Simulation summary

We ran r2SCAN on a Ge dangling bond (backed by two Si and one Ge) with added Cl near the interface of SiO2 on relaxed Si0.25Ge0.75(001) (0.9 Å into the Si0.25Ge0.75 from interface 1) (remark: one site in one model; shallow levels aren't counted; a lower structure may be missing) and found that its q (E<sub>VBM</sub> ≤ E<sub>F</sub> ≤ E<sub>CBM</sub>, Si<sub>0.25</sub>Ge<sub>0.75</sub>) is 0.00 e.